Relaxed structures from a DFT study of the reaction MoBr4* → MoBr3* + Br* on Si-terminated tetragonal MoSi2(112) precovered with 6.5 Br per nm²

They can include metastable forms and reference structures, such as a clean host or a free molecule. Learned potentials proposed many of the starting structures, and made any amorphous part.

A slab (Br8Mo24Si60), relaxed in rev-vdW-DF2 with the first 48 atoms held:
92
Lattice="12.8556 0 0 -3.222 9.6417 0 0 0 25" pbc="T T F"
Si 3.178 3.18 6
Si 9.606 3.18 6
Si -0.039 6.394 6
Si 6.389 6.394 6
Si 3.172 9.608 6
Si 9.6 9.608 6
Si 5.609 2.397 6.673
Si 12.036 2.397 6.673
Si 2.392 5.611 6.673
Si 8.82 5.611 6.673
Si -0.825 8.825 6.673
Si 5.603 8.825 6.673
Mo 1.581 1.583 7.321
Mo 8.009 1.583 7.321
Mo 4.793 4.797 7.321
Mo 11.22 4.797 7.321
Mo 1.576 8.011 7.321
Mo 8.004 8.011 7.321
Si 3.982 0.769 7.968
Si 10.41 0.769 7.968
Si 0.765 3.983 7.968
Si 7.193 3.983 7.968
Si 3.977 7.197 7.968
Si 10.404 7.197 7.968
Si 3.196 3.199 8.641
Si 9.624 3.199 8.641
Si -0.02 6.413 8.641
Si 6.407 6.413 8.641
Si 3.191 9.627 8.641
Si 9.619 9.627 8.641
Mo 5.597 2.385 9.289
Mo 12.024 2.385 9.289
Mo 2.38 5.599 9.289
Mo 8.808 5.599 9.289
Mo -0.836 8.813 9.289
Mo 5.591 8.813 9.289
Si 1.57 1.571 9.937
Si 7.997 1.571 9.937
Si 4.781 4.785 9.937
Si 11.209 4.785 9.937
Si 1.564 7.999 9.937
Si 7.992 7.999 9.937
Si 4 0.787 10.609
Si 10.428 0.787 10.609
Si 0.784 4.001 10.609
Si 7.212 4.001 10.609
Si 3.995 7.215 10.609
Si 10.423 7.215 10.609
Mo 3.177 3.202 11.243
Mo 9.635 3.206 11.259
Mo -0.04 6.396 11.267
Mo 6.394 6.402 11.257
Mo 3.19 9.604 11.254
Mo 9.64 9.608 11.266
Si 8.818 5.644 11.822
Si 5.583 2.402 11.876
Si 12.043 2.397 11.871
Si 2.33 5.654 11.867
Si -0.807 8.83 11.872
Si 5.602 8.812 11.862
Si 1.636 1.611 12.624
Si 4.934 4.743 12.598
Si 8.008 1.555 12.721
Si 11.239 4.751 12.708
Si 1.606 8.008 12.769
Si 8.006 7.99 12.773
Mo 10.439 0.766 13.097
Mo 7.256 3.994 13.12
Mo 4.036 0.816 13.152
Mo 10.436 7.234 13.236
Mo 4.042 7.258 13.219
Mo 0.789 3.945 13.279
Si 6.459 6.335 13.847
Si -0.052 6.481 13.829
Si -3.189 9.574 13.812
Si 3.217 9.581 13.825
Si 9.673 3.02 13.853
Si 3.082 4.899 14.004
Si 9.09 5.281 14.233
Si -0.627 2.109 14.496
Si 5.961 2.241 14.462
Si 2.914 2.619 14.528
Si 5.922 8.719 14.453
Si -0.439 8.769 14.507
Br 0.17 5.074 15.703
Br 3.423 6.452 15.766
Br 9.697 6.643 15.983
Br 11.854 2 16.738
Br 6.26 2.227 16.709
Br 5.913 8.773 16.719
Br 2.61 2.621 16.774
Br -0.366 8.625 16.768
